Within r2SCAN, La$_2$CoAg [P2/m] is found to have a shortest Ag nearest-neighbor distance of 3.318 Å.